Relaxed structures from a DFT study of the reaction N-H* + B(NMe2)3 → N-B(NMe2)2* + HNMe2 (first ligand exchange) on β-Si3N4(0001) with 6.0 NH2 and 6.0 NH per nm²

They can include metastable forms, forms that only their symmetry keeps from distorting, and reference structures, such as a clean host or a free molecule. Many lattices were held, and may come from another functional. Learned potentials proposed many of the starting structures, and made any amorphous part.

A slab (1 B, 6 C, 63 H, 72 N and 45 Si atoms), relaxed in r2SCAN+rVV10 with the first 60 atoms held:
187
Lattice="13.1581 0 0 -6.5791 11.3953 0 0 0 27.5" pbc="T T F"
H 10.907 0.976 6
H 6.859 1.361 6
H 1.971 1.461 6
H 4.328 4.775 6
H 0.28 5.159 6
H 8.55 5.26 6
H -2.251 8.573 6
H 6.859 8.958 6
H 1.971 9.058 6
H 4.546 1.866 6.36
H -0.657 2.727 6.36
H 9.268 3.005 6.359
H -2.033 5.664 6.36
H 5.922 6.525 6.36
H 2.69 6.803 6.359
H 4.546 9.463 6.36
H -0.657 10.323 6.36
H -3.89 10.602 6.359
N 8.772 0 7.197
Si 10.487 0.212 7.197
Si 7.731 1.378 7.197
Si 1.52 2.207 7.197
N -0.203 2.392 7.197
N 4.609 2.426 7.197
N 8.752 2.779 7.197
N 2.193 3.798 7.197
Si 3.908 4.011 7.197
Si 1.152 5.177 7.197
Si 8.099 6.006 7.197
N -1.97 6.225 7.197
N 6.376 6.19 7.197
N 2.173 6.577 7.197
N -4.386 7.597 7.197
Si -2.672 7.809 7.197
Si 7.731 8.975 7.197
Si 1.52 9.804 7.197
N -0.203 9.989 7.197
N 4.609 10.023 7.197
N -4.406 10.375 7.197
N 4.386 0 8.649
N 10.985 1.02 8.649
N 1.97 1.372 8.649
N 6.782 1.406 8.649
Si 5.059 1.591 8.649
Si -1.152 2.42 8.649
Si 9.251 3.586 8.649
N -2.193 3.798 8.649
N 4.406 4.818 8.649
N 0.203 5.205 8.649
N 8.549 5.171 8.649
Si -1.52 5.39 8.649
Si 5.427 6.218 8.649
Si 2.672 7.384 8.649
N 4.386 7.597 8.649
N -2.173 8.617 8.649
N 1.97 8.969 8.649
N 6.782 9.003 8.649
Si 5.059 9.188 8.649
Si -1.152 10.017 8.649
Si -3.908 11.183 8.649
N 8.772 0 10.131
Si 10.493 0.2 10.101
Si 7.739 1.39 10.101
Si 1.505 2.207 10.102
N -0.219 2.391 10.094
N 4.617 2.413 10.094
N 8.759 2.793 10.094
N 2.193 3.798 10.133
Si 3.914 3.998 10.102
Si 1.159 5.189 10.102
Si 8.085 6.007 10.102
N -1.963 6.211 10.095
N 6.36 6.19 10.095
N 2.181 6.59 10.094
N -4.386 7.597 10.134
Si -2.665 7.797 10.102
Si 7.738 8.988 10.102
Si 1.506 9.805 10.1
N -0.219 9.989 10.094
N 4.618 10.01 10.094
N -4.399 10.389 10.095
N 4.387 0 11.649
N 10.991 1.001 11.553
N 1.953 1.375 11.556
N 6.795 1.42 11.553
Si 5.077 1.588 11.556
Si -1.164 2.407 11.556
Si 9.244 3.6 11.557
N 10.963 3.797 11.648
N 4.411 4.803 11.556
N 0.214 5.218 11.556
N 8.531 5.175 11.557
Si -1.506 5.384 11.556
Si 5.415 6.208 11.556
Si 2.667 7.402 11.555
N 4.386 7.599 11.648
N -2.167 8.599 11.557
N 1.952 8.974 11.553
N 6.795 9.018 11.557
Si 5.075 9.186 11.556
Si -1.161 10.005 11.556
Si -3.91 11.198 11.557
N -0.156 2.423 12.935
N 4.559 2.454 12.935
N 8.749 2.726 12.939
N -2.019 6.248 12.938
N 6.421 6.221 12.938
N 2.175 6.521 12.934
N -0.156 10.014 12.939
N 4.564 10.051 12.939
N -4.402 10.321 12.939
Si 10.476 0.229 13.019
Si 7.721 1.362 13.018
Si 1.538 2.21 13.017
Si 3.897 4.026 13.017
Si 1.144 5.161 13.017
Si 8.115 6.008 13.018
Si -2.682 7.823 13.018
Si 7.725 8.96 13.018
Si 1.539 9.805 13.018
N 8.772 0 13.181
N 2.193 3.799 13.184
N -4.386 7.597 13.184
H 4.141 1.82 13.618
H 9.516 2.668 13.612
H -0.496 3.102 13.617
H -2.443 5.615 13.618
H 2.932 6.477 13.617
H 6.083 6.903 13.619
H 4.133 9.416 13.612
H -3.641 10.271 13.619
H -0.489 10.707 13.612
N 10.916 1.14 14.411
N 6.712 1.286 14.411
N 2.096 1.376 14.427
N 4.34 4.927 14.426
N 0.142 5.095 14.426
N 8.674 5.172 14.426
N -2.235 8.724 14.426
N 6.72 8.894 14.426
N 2.108 8.969 14.41
H 1.784 0.421 14.549
H 8.365 4.215 14.543
H -0.528 5.842 14.549
H -1.252 8.934 14.539
H 6.047 9.641 14.54
H 11.892 1.353 14.561
H 6.041 2.026 14.56
H 5.323 5.13 14.553
H 1.8 8.018 14.56
H 10.425 0.914 15.269
H 7.153 0.974 15.269
H 2.007 1.907 15.283
H 3.917 4.591 15.282
H 0.646 4.904 15.283
H 8.585 5.699 15.285
H -2.643 8.379 15.286
H 7.221 8.711 15.286
H 2.157 9.507 15.268
H 8.282 2.404 16.337
H 9.974 2.903 16.281
H 4.112 8.894 16.27
H 0.355 9.755 16.336
H 4.521 10.611 16.324
H -0.922 10.973 16.264
C 9.195 2.477 16.927
C 4.132 9.782 16.916
C -0.169 10.513 16.919
N 7.335 0.121 17.411
N 9.601 1.171 17.415
H 11.707 1.437 17.403
H 6.049 1.81 17.392
H 2.003 8.113 17.39
N 2.799 10.08 17.408
B 2.192 11.388 17.415
H 9.025 3.19 17.75
H 4.838 9.576 17.736
H -0.709 10.013 17.739
C 6.645 1.2 18.089
C 10.878 1.227 18.097
C 2.214 8.941 18.086
H 11.084 0.287 18.607
H 7.354 1.85 18.6
H 1.287 9.222 18.582
H 5.951 0.797 18.841
H 10.875 2.028 18.85
H 2.904 8.553 18.85

A slab (1 B, 4 C, 56 H, 71 N and 45 Si atoms), relaxed in r2SCAN+rVV10 with the first 60 atoms held:
177
Lattice="13.1581 0 0 -6.5791 11.3953 0 0 0 27.5" pbc="T T F"
H 10.907 0.976 6
H 6.859 1.361 6
H 1.971 1.461 6
H 4.328 4.775 6
H 0.28 5.159 6
H 8.55 5.26 6
H -2.251 8.573 6
H 6.859 8.958 6
H 1.971 9.058 6
H 4.546 1.866 6.36
H -0.657 2.727 6.36
H 9.269 3.005 6.359
H -2.033 5.664 6.36
H 5.922 6.525 6.36
H 2.689 6.803 6.359
H 4.546 9.463 6.36
H -0.657 10.323 6.36
H -3.89 10.602 6.359
N 8.772 0 7.197
Si 10.487 0.212 7.197
Si 7.731 1.379 7.197
Si 1.52 2.207 7.197
N -0.203 2.392 7.197
N 4.609 2.426 7.197
N 8.752 2.779 7.197
N 2.193 3.798 7.197
Si 3.908 4.011 7.197
Si 1.152 5.177 7.197
Si 8.099 6.006 7.197
N -1.97 6.225 7.197
N 6.376 6.191 7.197
N 2.173 6.577 7.197
N -4.386 7.597 7.197
Si -2.672 7.809 7.197
Si 7.731 8.975 7.197
Si 1.52 9.804 7.197
N -0.203 9.989 7.197
N 4.609 10.023 7.197
N -4.406 10.375 7.197
N 4.386 0 8.649
N 10.985 1.02 8.649
N 1.97 1.372 8.649
N 6.783 1.406 8.649
Si 5.059 1.591 8.649
Si -1.152 2.42 8.649
Si 9.251 3.586 8.649
N -2.193 3.799 8.649
N 4.406 4.818 8.649
N 0.203 5.205 8.649
N 8.549 5.171 8.649
Si -1.52 5.389 8.649
Si 5.427 6.218 8.649
Si 2.672 7.384 8.649
N 4.386 7.597 8.649
N -2.173 8.617 8.649
N 1.97 8.969 8.649
N 6.782 9.003 8.649
Si 5.059 9.188 8.649
Si -1.152 10.017 8.649
Si -3.908 11.183 8.649
Si 10.491 0.2 10.1
Si 7.741 1.387 10.097
Si 1.505 2.208 10.101
N -0.219 2.392 10.094
N 4.613 2.413 10.09
N 8.763 2.79 10.091
N 2.192 3.8 10.132
Si 3.913 3.997 10.098
Si 1.159 5.192 10.103
Si 8.085 6.008 10.1
N -1.961 6.211 10.094
N 6.359 6.192 10.095
N 2.182 6.595 10.098
N -4.387 7.597 10.13
Si -2.665 7.796 10.1
Si 7.738 8.988 10.1
Si 1.505 9.799 10.114
N -0.219 9.984 10.095
N 4.615 10.008 10.096
N -4.402 10.389 10.093
N 2.193 11.389 10.127
N 6.794 1.423 11.541
Si 5.077 1.581 11.545
N 10.989 1.002 11.552
N 1.948 1.375 11.555
Si -1.163 2.405 11.556
Si 9.248 3.603 11.55
N -2.191 3.797 11.644
N 4.412 4.797 11.553
N 0.219 5.226 11.56
N 8.531 5.175 11.552
Si -1.503 5.384 11.555
Si 5.415 6.205 11.555
Si 2.666 7.402 11.563
N -2.17 8.597 11.554
N 1.933 8.967 11.588
N 6.794 9.018 11.556
Si 5.075 9.186 11.556
Si -1.169 10.005 11.552
Si -3.914 11.2 11.552
N -2.197 11.394 11.633
N 4.386 7.598 11.656
N -0.159 2.416 12.939
N 4.566 2.437 12.927
N 8.748 2.735 12.93
N -2.024 6.245 12.935
N 6.42 6.218 12.937
N -0.181 10.039 12.942
N 4.562 10.058 12.936
N -4.399 10.321 12.935
Si 10.462 0.234 13.014
Si 7.718 1.374 13.005
Si 1.535 2.204 13.02
Si 3.903 4.002 13.006
Si 1.149 5.156 13.021
Si 8.115 6.004 13.015
N 2.206 6.507 12.951
Si -2.688 7.817 13.012
Si 7.727 8.963 13.015
N 8.762 0.009 13.149
Si 1.508 9.824 13.055
N 2.197 3.793 13.18
N 8.766 7.594 13.178
H 4.18 1.804 13.627
H 9.502 2.682 13.616
H -0.503 3.088 13.627
H -2.44 5.611 13.618
H 3.008 6.364 13.572
H 6.089 6.905 13.616
H 4.191 9.431 13.646
H -3.641 10.275 13.617
H -0.527 10.73 13.609
H 2.02 7.974 14.327
N 10.885 1.131 14.425
N 6.745 1.291 14.416
N 2.098 1.373 14.428
N 4.365 4.889 14.413
N 0.144 5.095 14.425
N 8.673 5.174 14.424
N -2.232 8.716 14.415
N 6.729 8.901 14.425
H 5.35 5.094 14.521
H -0.517 5.853 14.542
H -1.239 8.9 14.491
N 1.954 8.976 14.497
H 1.786 0.42 14.558
H 11.861 1.326 14.601
H 8.37 4.218 14.555
H 6.087 9.669 14.577
H 6.128 2.051 14.66
H 4.13 7.712 15.039
H 7.24 0.89 15.204
H 10.391 0.852 15.262
H 2.021 1.907 15.284
H 3.963 4.535 15.271
H 0.651 4.919 15.283
H 8.608 5.707 15.281
H -2.604 8.349 15.282
H 7.231 8.672 15.273
B 2.233 9.408 15.842
H -0.354 9.875 15.956
C 3.993 7.612 16.115
H 3.559 6.621 16.31
N 1.562 10.579 16.426
H 4.989 7.635 16.577
N 3.158 8.668 16.642
C 0.147 10.464 16.724
H 6.235 0.05 16.758
H 8.575 1.134 17.095
H 3.326 11.36 17.248
C 8.821 0.087 17.331
H -0.032 9.98 17.702
C 3.131 8.653 18.089
H 1.974 11.328 18.39
H 2.965 7.629 18.455
H 4.078 9.004 18.524
H 2.323 9.273 18.471

A slab (1 B, 4 C, 56 H, 71 N and 45 Si atoms), relaxed in r2SCAN+rVV10 with the first 60 atoms held:
177
Lattice="13.1581 0 0 -6.5791 11.3953 0 0 0 27.5" pbc="T T F"
H 10.907 0.976 6
H 6.859 1.361 6
H 1.971 1.461 6
H 4.328 4.775 6
H 0.28 5.159 6
H 8.55 5.26 6
H -2.251 8.573 6
H 6.859 8.958 6
H 1.971 9.058 6
H 4.546 1.866 6.36
H -0.657 2.727 6.36
H 9.269 3.005 6.359
H -2.033 5.664 6.36
H 5.922 6.525 6.36
H 2.689 6.803 6.359
H 4.546 9.463 6.36
H -0.657 10.323 6.36
H -3.89 10.602 6.359
N 8.772 0 7.197
Si 10.487 0.212 7.197
Si 7.731 1.379 7.197
Si 1.52 2.207 7.197
N -0.203 2.392 7.197
N 4.609 2.426 7.197
N 8.752 2.779 7.197
N 2.193 3.798 7.197
Si 3.908 4.011 7.197
Si 1.152 5.177 7.197
Si 8.099 6.006 7.197
N -1.97 6.225 7.197
N 6.376 6.191 7.197
N 2.173 6.577 7.197
N -4.386 7.597 7.197
Si -2.672 7.809 7.197
Si 7.731 8.975 7.197
Si 1.52 9.804 7.197
N -0.203 9.989 7.197
N 4.609 10.023 7.197
N -4.406 10.375 7.197
N 4.386 0 8.649
N 10.985 1.02 8.649
N 1.97 1.372 8.649
N 6.783 1.406 8.649
Si 5.059 1.591 8.649
Si -1.152 2.42 8.649
Si 9.251 3.586 8.649
N -2.193 3.799 8.649
N 4.406 4.818 8.649
N 0.203 5.205 8.649
N 8.549 5.171 8.649
Si -1.52 5.389 8.649
Si 5.427 6.218 8.649
Si 2.672 7.384 8.649
N 4.386 7.597 8.649
N -2.173 8.617 8.649
N 1.97 8.969 8.649
N 6.782 9.003 8.649
Si 5.059 9.188 8.649
Si -1.152 10.017 8.649
Si -3.908 11.183 8.649
Si 10.491 0.2 10.1
Si 7.741 1.387 10.097
Si 1.505 2.208 10.101
N -0.219 2.392 10.094
N 4.613 2.413 10.09
N 8.763 2.789 10.091
N 2.191 3.8 10.132
Si 3.912 3.998 10.098
Si 1.159 5.192 10.103
Si 8.085 6.007 10.1
N -1.961 6.211 10.094
N 6.359 6.192 10.094
N 2.182 6.595 10.098
N -4.386 7.597 10.13
Si -2.665 7.796 10.099
Si 7.738 8.987 10.1
Si 1.505 9.799 10.114
N -0.219 9.984 10.095
N 4.615 10.008 10.096
N -4.402 10.39 10.093
N 2.193 11.389 10.128
N 6.794 1.423 11.541
Si 5.078 1.582 11.546
N 4.382 -0.001 11.634
N 10.989 1.001 11.553
N 1.948 1.376 11.555
Si -1.163 2.405 11.556
Si 9.248 3.602 11.55
N -2.191 3.797 11.644
N 4.411 4.798 11.553
N 0.219 5.227 11.56
N 8.531 5.174 11.552
Si -1.503 5.384 11.555
Si 5.415 6.205 11.554
Si 2.666 7.402 11.563
N -2.17 8.597 11.554
N 1.933 8.968 11.588
N 6.794 9.018 11.555
Si 5.075 9.186 11.557
Si -1.169 10.006 11.552
Si -3.914 11.2 11.552
N 4.386 7.599 11.656
N -0.158 2.417 12.939
N 4.569 2.44 12.928
N 8.748 2.735 12.93
N -2.024 6.245 12.935
N 6.419 6.217 12.937
N -0.181 10.039 12.941
N 4.563 10.059 12.937
N -4.4 10.321 12.935
Si 10.462 0.233 13.015
Si 7.718 1.374 13.006
Si 1.536 2.205 13.02
Si 3.903 4.004 13.007
Si 1.149 5.157 13.021
Si 8.114 6.003 13.015
N 2.206 6.508 12.952
Si -2.689 7.817 13.011
Si 7.727 8.963 13.014
Si 1.508 9.824 13.055
N 8.762 0.008 13.151
N 2.197 3.794 13.18
N 8.766 7.594 13.177
H 4.187 1.807 13.63
H 9.503 2.68 13.615
H -0.501 3.091 13.625
H -2.442 5.611 13.617
H 3.008 6.364 13.572
H 6.089 6.905 13.616
H 4.198 9.432 13.65
H -3.642 10.274 13.617
H -0.528 10.729 13.61
H 2.035 7.976 14.33
N 10.888 1.133 14.423
N 6.745 1.289 14.416
N 2.097 1.374 14.428
N 4.361 4.897 14.413
N 0.143 5.094 14.425
N 8.672 5.173 14.424
N -2.233 8.716 14.413
N 6.731 8.899 14.427
H 5.346 5.101 14.522
H -0.518 5.851 14.543
H -1.241 8.905 14.484
N 1.954 8.977 14.498
H 1.787 0.42 14.556
H 11.864 1.331 14.594
H 8.37 4.216 14.552
H 6.096 9.67 14.587
H 6.135 2.049 14.672
H 4.129 7.725 15.096
H 7.23 0.861 15.196
H 10.398 0.859 15.263
H 2.02 1.907 15.284
H 3.959 4.54 15.27
H 0.65 4.916 15.283
H 8.601 5.705 15.281
H -2.601 8.347 15.281
H 7.242 8.666 15.269
B 2.204 9.42 15.844
H -0.383 9.795 15.994
C 3.989 7.652 16.174
H 3.584 6.654 16.396
N 1.509 10.587 16.411
H 4.982 7.719 16.641
H 6.153 0.013 16.705
N 3.122 8.698 16.668
C 0.099 10.444 16.724
H 8.51 1.165 17.025
H 9.84 0.005 17.226
C 8.756 0.125 17.294
H -0.058 10.009 17.728
C 3.065 8.7 18.113
H 8.475 0.001 18.353
H 2.874 7.683 18.488
H 2.259 9.337 18.471
H 4.009 9.041 18.562

A slab (1 B, 4 C, 56 H, 71 N and 45 Si atoms), relaxed in r2SCAN+rVV10 with the first 60 atoms held:
177
Lattice="13.1581 0 0 -6.5791 11.3953 0 0 0 27.5" pbc="T T F"
H 10.907 0.976 6
H 6.859 1.361 6
H 1.971 1.461 6
H 4.328 4.775 6
H 0.28 5.159 6
H 8.55 5.26 6
H -2.251 8.573 6
H 6.859 8.958 6
H 1.971 9.058 6
H 4.546 1.866 6.36
H -0.657 2.727 6.36
H 9.269 3.005 6.359
H -2.033 5.664 6.36
H 5.922 6.525 6.36
H 2.689 6.803 6.359
H 4.546 9.463 6.36
H -0.657 10.323 6.36
H -3.89 10.602 6.359
N 8.772 0 7.197
Si 10.487 0.212 7.197
Si 7.731 1.379 7.197
Si 1.52 2.207 7.197
N -0.203 2.392 7.197
N 4.609 2.426 7.197
N 8.752 2.779 7.197
N 2.193 3.798 7.197
Si 3.908 4.011 7.197
Si 1.152 5.177 7.197
Si 8.099 6.006 7.197
N -1.97 6.225 7.197
N 6.376 6.191 7.197
N 2.173 6.577 7.197
N -4.386 7.597 7.197
Si -2.672 7.809 7.197
Si 7.731 8.975 7.197
Si 1.52 9.804 7.197
N -0.203 9.989 7.197
N 4.609 10.023 7.197
N -4.406 10.375 7.197
N 4.386 0 8.649
N 10.985 1.02 8.649
N 1.97 1.372 8.649
N 6.783 1.406 8.649
Si 5.059 1.591 8.649
Si -1.152 2.42 8.649
Si 9.251 3.586 8.649
N -2.193 3.799 8.649
N 4.406 4.818 8.649
N 0.203 5.205 8.649
N 8.549 5.171 8.649
Si -1.52 5.389 8.649
Si 5.427 6.218 8.649
Si 2.672 7.384 8.649
N 4.386 7.597 8.649
N -2.173 8.617 8.649
N 1.97 8.969 8.649
N 6.782 9.003 8.649
Si 5.059 9.188 8.649
Si -1.152 10.017 8.649
Si -3.908 11.183 8.649
Si 10.491 0.199 10.098
Si 7.739 1.389 10.1
Si 1.506 2.207 10.1
N -0.217 2.391 10.09
N 4.615 2.412 10.091
N 8.759 2.791 10.092
N 2.193 3.8 10.133
Si 3.914 3.997 10.099
Si 1.159 5.191 10.098
Si 8.085 6.006 10.102
N -1.964 6.213 10.092
N 6.36 6.192 10.094
N 2.177 6.596 10.095
N -4.386 7.597 10.134
Si -2.664 7.799 10.103
Si 7.737 8.987 10.102
Si 1.507 9.801 10.115
N -0.218 9.984 10.098
N 4.614 10.007 10.095
N -4.399 10.387 10.093
N 2.192 11.393 10.133
N 10.991 1.001 11.545
Si 5.073 1.58 11.547
Si -1.163 2.406 11.548
N 0.211 5.219 11.546
N 1.953 1.371 11.551
N 6.792 1.422 11.551
Si 9.248 3.599 11.553
N -2.192 3.797 11.64
N 4.413 4.799 11.552
N 8.529 5.172 11.555
Si -1.508 5.384 11.551
Si 5.414 6.208 11.554
Si 2.659 7.405 11.56
N -2.164 8.598 11.559
N 1.945 8.978 11.589
N 6.791 9.017 11.556
Si 5.07 9.183 11.557
Si -1.156 10.002 11.563
Si -3.909 11.195 11.553
N -2.191 11.389 11.644
N 4.38 7.596 11.654
N -0.155 2.422 12.925
N 4.535 2.438 12.921
N 8.768 2.719 12.932
N -2.025 6.247 12.933
N 6.423 6.226 12.934
N 2.175 6.503 12.932
N 4.555 10.055 12.937
N -4.402 10.32 12.936
Si 10.475 0.239 13.013
Si 7.722 1.369 13.014
Si 1.535 2.201 13.013
Si 3.894 4.017 13.007
Si 1.135 5.142 13.005
Si 8.117 6.007 13.017
Si -2.683 7.822 13.02
Si 7.724 8.96 13.016
N -0.156 10.023 12.953
Si 1.54 9.82 13.072
N 8.773 0.009 13.189
N 2.191 3.792 13.182
N 8.769 7.597 13.184
H 4.099 1.805 13.593
H 9.536 2.65 13.604
H -0.49 3.111 13.601
H -2.451 5.612 13.61
H 2.964 6.425 13.576
H 6.082 6.904 13.617
H -3.64 10.267 13.614
H -0.511 10.69 13.639
H 4.217 9.425 13.659
N 10.921 1.166 14.394
N 2.096 1.369 14.419
N 6.685 1.364 14.395
H 5.98 2.092 14.383
N 4.361 4.914 14.406
N 0.104 5.047 14.386
N 8.677 5.168 14.419
H 1.564 7.971 14.366
N -2.242 8.72 14.429
N 6.721 8.907 14.428
H 1.795 0.411 14.544
H 11.906 1.374 14.497
H 8.392 4.204 14.529
H 5.347 5.124 14.502
H -0.567 5.789 14.529
N 1.923 8.914 14.513
H -1.262 8.928 14.57
H 6.099 9.693 14.571
H 10.547 0.715 15.22
H 0.57 4.797 15.247
H 7.187 1.368 15.271
H 2.029 1.897 15.279
H 3.969 4.572 15.273
H 8.596 5.686 15.285
H -2.678 8.397 15.283
H 7.231 8.692 15.276
H 2.28 6.429 15.422
B 2.465 9.095 15.833
N 3.018 10.385 16.289
H 1.108 11.211 16.266
H 8.982 1.017 16.487
C 2.215 6.629 16.486
C 2.077 11.389 16.734
H 1.216 6.332 16.842
N 2.487 8.015 16.777
H 4.868 9.532 16.757
H 4.861 11.301 16.767
H 2.949 5.983 16.99
C 4.269 10.408 17.018
H 1.93 11.362 17.83
H 4.144 10.418 18.114
C 2.568 8.231 18.207
H 2.468 9.285 18.455
H 3.511 7.857 18.633
H 1.75 7.695 18.709

A slab (1 B, 4 C, 56 H, 71 N and 45 Si atoms), relaxed in r2SCAN+rVV10 with the first 60 atoms held:
177
Lattice="13.1581 0 0 -6.5791 11.3953 0 0 0 27.5" pbc="T T F"
H 10.907 0.976 6
H 6.859 1.361 6
H 1.971 1.461 6
H 4.328 4.775 6
H 0.28 5.159 6
H 8.55 5.26 6
H -2.251 8.573 6
H 6.859 8.958 6
H 1.971 9.058 6
H 4.546 1.866 6.36
H -0.657 2.727 6.36
H 9.268 3.005 6.359
H -2.033 5.664 6.36
H 5.922 6.525 6.36
H 2.69 6.803 6.359
H 4.546 9.463 6.36
H -0.657 10.323 6.36
H -3.89 10.602 6.359
N 8.772 0 7.197
Si 10.487 0.212 7.197
Si 7.731 1.378 7.197
Si 1.52 2.207 7.197
N -0.203 2.392 7.197
N 4.609 2.426 7.197
N 8.752 2.779 7.197
N 2.193 3.798 7.197
Si 3.908 4.011 7.197
Si 1.152 5.177 7.197
Si 8.099 6.006 7.197
N -1.97 6.225 7.197
N 6.376 6.19 7.197
N 2.173 6.577 7.197
N -4.386 7.597 7.197
Si -2.672 7.809 7.197
Si 7.731 8.975 7.197
Si 1.52 9.804 7.197
N -0.203 9.989 7.197
N 4.609 10.023 7.197
N -4.406 10.375 7.197
N 4.386 0 8.649
N 10.985 1.02 8.649
N 1.97 1.372 8.649
N 6.782 1.406 8.649
Si 5.059 1.591 8.649
Si -1.152 2.42 8.649
Si 9.251 3.586 8.649
N -2.193 3.798 8.649
N 4.406 4.818 8.649
N 0.203 5.205 8.649
N 8.549 5.171 8.649
Si -1.52 5.39 8.649
Si 5.427 6.218 8.649
Si 2.672 7.384 8.649
N 4.386 7.597 8.649
N -2.173 8.617 8.649
N 1.97 8.969 8.649
N 6.782 9.003 8.649
Si 5.059 9.188 8.649
Si -1.152 10.017 8.649
Si -3.908 11.183 8.649
Si 10.491 0.2 10.1
Si 7.741 1.387 10.097
Si 1.505 2.208 10.102
N -0.219 2.392 10.095
N 4.613 2.413 10.091
N 8.763 2.789 10.091
N 2.191 3.8 10.132
Si 3.912 3.997 10.099
Si 1.159 5.192 10.103
Si 8.084 6.007 10.1
N -1.961 6.211 10.094
N 6.359 6.191 10.095
N 2.182 6.595 10.099
N -4.387 7.597 10.13
Si -2.665 7.796 10.1
Si 7.738 8.988 10.101
Si 1.505 9.798 10.115
N -0.219 9.984 10.095
N 4.615 10.008 10.096
N -4.402 10.39 10.093
N 2.193 11.389 10.128
N 6.794 1.423 11.542
Si 5.078 1.582 11.546
N 4.382 -0.001 11.632
N 10.989 1.001 11.553
N 1.948 1.375 11.555
Si -1.164 2.405 11.556
Si 9.248 3.603 11.55
N -2.191 3.797 11.643
N 4.411 4.797 11.554
N 0.219 5.226 11.56
N 8.531 5.175 11.552
Si -1.503 5.384 11.555
Si 5.415 6.204 11.556
Si 2.665 7.403 11.564
N -2.169 8.597 11.554
N 1.933 8.968 11.589
N 6.795 9.019 11.556
Si 5.075 9.186 11.557
Si -1.169 10.006 11.552
Si -3.913 11.2 11.552
N 4.386 7.598 11.657
N -0.16 2.416 12.939
N 4.566 2.438 12.927
N 8.749 2.734 12.93
N -2.023 6.245 12.934
N 6.42 6.217 12.938
N -0.181 10.04 12.941
N 4.561 10.058 12.936
N -4.396 10.321 12.934
Si 10.462 0.233 13.015
Si 7.719 1.374 13.006
Si 1.534 2.204 13.02
Si 3.902 4.003 13.007
Si 1.148 5.157 13.021
Si 8.115 6.004 13.016
N 2.205 6.508 12.952
Si -2.688 7.817 13.012
Si 7.729 8.964 13.014
Si 1.507 9.823 13.057
N 8.762 0.008 13.152
N 2.195 3.793 13.18
N 8.767 7.594 13.178
H 4.18 1.805 13.627
H 9.503 2.683 13.617
H -0.505 3.087 13.628
H -2.438 5.61 13.618
H 3.006 6.366 13.573
H 6.089 6.904 13.617
H 4.193 9.431 13.647
H -3.638 10.275 13.616
H -0.529 10.728 13.61
H 2.018 7.976 14.332
N 10.887 1.128 14.427
N 6.745 1.294 14.417
N 2.094 1.372 14.428
N 4.359 4.891 14.415
N 0.144 5.096 14.426
N 8.673 5.174 14.425
N -2.23 8.712 14.416
N 6.733 8.906 14.425
H 5.343 5.095 14.531
H -0.512 5.856 14.548
H -1.237 8.889 14.496
N 1.95 8.978 14.501
H 1.784 0.418 14.554
H 11.863 1.319 14.604
H 8.368 4.219 14.559
H 6.09 9.671 14.577
H 6.128 2.055 14.657
H 4.144 7.744 15.031
H 7.239 0.899 15.208
H 10.392 0.848 15.263
H 2.013 1.904 15.285
H 3.947 4.543 15.272
H 0.651 4.913 15.282
H 8.612 5.709 15.281
H -2.608 8.346 15.281
H 7.235 8.676 15.273
B 2.231 9.413 15.846
H -0.362 9.881 15.93
C 4.044 7.663 16.113
H 3.666 6.657 16.343
N 1.548 10.572 16.437
H 5.051 7.745 16.544
N 3.172 8.688 16.641
H 6.219 0.046 16.749
C 0.128 10.459 16.711
H 8.533 1.127 17.12
H 3.298 11.368 17.271
C 8.792 0.081 17.351
H -0.066 9.964 17.681
C 3.158 8.679 18.088
H 1.94 11.312 18.407
H 3.063 7.648 18.456
H 4.083 9.092 18.517
H 2.313 9.245 18.474
